| Formula | Symmetry | Theory | Remark | E$_{f}$ [eV atom⁻¹] |
|---|---|---|---|---|
| Ge$_{4}$SeF$_{6}$ | R3 | r²SCAN+rVV10 | - | -1.8 |
| TaTiVSnS$_{8}$ | P2/m | rev-vdW-DF2 | - | -1.0 |
| Ba$_{2}$IrRhBi$_{2}$F$_{2}$ | P$\bar{4}$m2 | HSE06 hybrid DFT | doubtful: it includes the strain energy of another functional's geometry | -1.8 |
| TaMoReSe$_{6}$ | Cm | SevenNet-0+D3(BJ) (machine-learned potential) | - | -0.6 |
| Ti$_{2}$Nb$_{4}$Ni$_{9}$ | Cm | r2SCAN meta-GGA | - | -0.2 |
| Zr$_{3}$HfO$_{8}$ | Pmm2 | DFT (PBEsol) | - | -3.6 |
| FeCu$_{2}$Al$_{4}$ | R3m | DFT (PBEsol) | - | -0.3 |
| BaRh$_{3}$Cu$_{2}$ | P6/mmm | r2SCAN meta-GGA | - | 0.0 |
| CaEuMg$_{4}$Cu$_{4}$ | P$\bar{1}$ | HSE06 hybrid DFT | - | -0.1 |
| Ge$_{3}$Sn$_{2}$Se$_{2}$Te$_{3}$ | C2/m | PET-OMat-S (machine-learned potential) | - | -0.2 |
| NbGa | Pnma | MS0 | doubtful: it includes the strain energy of another functional's geometry | -0.4 |
| CsErTe$_{2}$ | R$\bar{3}$m | DFT (PBEsol) | - | -1.3 |
| PtAg3Au3In5 | P3m1 | AM05 | doubtful: it includes the strain energy of another functional's geometry | 0.0 |
| Zr4SeS5Te2 | P1 | PET-OMAD-S (machine-learned potential) | doubtful: it includes the strain energy of another functional's geometry | -1.4 |
| ScGaTa$_{2}$O$_{8}$ | Cm | r2SCAN meta-GGA | - | -3.1 |
| CoPtCu3Al3 | P4mm | DFT (PBEsol) | - | -0.3 |